First-principles data

| compound | symmetry | case | functional | remark | electron effective mass m* [m0] | experiment |
|---|---|---|---|---|---|---|
| C2H7N3O2 | P-1 | +1.2% biaxial strain in the (010) plane | rVV10 | - | 3.36 | - |
| Cs6TeSO8F2 | F-43m | (111) in-plane biaxial strain of -3% | DFT-HSE06 | - | 0.75 | - |
| Mg4Sb2S | I4/mmm | - | DFT-HSE06 | - | 0.17 | - |
| V2MoO8 | Cmm2 | +0.75% axial strain in the [100] direction | GLLB-SC | - | 1.08 | - |
| Sn3PtS7Te | R3m | +1% axial strain in the [0001] direction | vdW-DF-C09 | doubtful | 0.72 | - |
| InHF2 | P63/mmc | - | DFT-PBEsol | - | 0.57 | - |
| Cu2MnI4 | Fmm2 | on the lattice of Cu2CoI4 | DFT-PBEsol | doubtful | 3.19 | - |
| BaSr3Zr4O12 | P-42m | +0.5% biaxial strain in the (001) plane | DFT-r2SCAN | - | 0.66 | - |
| ZnTe | F-43m | +3.38% shear strain between [110] and [001] | DFT-PBEsol | - | 0.08 | unstrained ZnTe (F-43m): electron mass = 0.124 m_e (conduction band edge) |
| Na3Ba3As2Bi | P-62m | at 3 GPa | DFT-PBEsol | - | 0.22 | - |
| AlSr2NbO6 | P4/mmm | - | DFT-PBEsol | doubtful | 0.40 | - |
| BaSrAl2F10 | C2 | - | DFT-r2SCAN | - | 0.56 | - |
| C4H8N3O4As | P1 | at p = 0.5 GPa | N12 | doubtful | 5.00 | - |
| monoclinic WO3 | P21/c | [010], [001] shear strain component = +3% | r2SCAN+SOC | - | 0.45 | unstrained WO3 (P21/c): electron mass = 0.9 m_e (298 K, approximate value) |
| Ga2Al2NP3 | P3m1 | - | TASK | - | 0.24 | - |
| post-aragonite CaCO3 | - | at p = 2 GPa | DFT-PBEsol | doubtful | 1.83 | - |
| ordered Mg0.4Cd0.2Zn0.4Se | I-4m2 | - | LMBJ | - | 0.22 | - |
| Mg8SeTe7 | Pmm2 | +3% uniaxial strain along [010] | SCAN | - | 0.22 | - |
| LiGaC | P63/mmc | - | DFT-r2SCAN | - | 0.28 | - |
| LaYLu2O6 | P4/mmm | - | DFT-r2SCAN | - | 0.74 | - |
| KBaHgSb | P-43m | - | DFT-PBEsol | - | 0.25 | - |
| Al3BAs4 | R3m | - | DFT-PBEsol | - | 0.10 | - |
| AuInS2 | P42/m | - | TASK | - | 1.21 | - |
| ordered Sr5N2Se0.5S1.5 | P1 | (010) in-plane biaxial strain of -1% | r2SCAN+D3(BJ) | - | 0.32 | - |
| YCuGeS3 | P21/m | - | DFT (LDA) | - | 0.99 | - |
| Ga4BP5 | R3m | at p = 6 GPa | DFT-HSE06 | - | 0.26 | - |
| C3Se8 | P-1 | at p = 1 GPa | r2SCAN+D3(BJ) | - | 1.42 | - |
| PbFBr | - | ultrathin sheet, keeping the PbFI lattice | HSE03 | - | 0.48 | - |
| CaIn2SiO6 | Cc | at p = 6 GPa | DFT-PBEsol | - | 0.35 | - |
| Ge6Se5Te | C2/m | - | BEEF-vdW | doubtful: the gap is so narrow that the bands may be inverted | 0.18 | - |
| Sr2Ta2O7 | Cmc21 | -0.75% axial strain in the [010] direction | DFT-PBEsol | - | 0.69 | - |
| BaAl2ZrO6 | R32 | keeping the BaAl2TiO6 lattice | MS1 | - | 1.55 | - |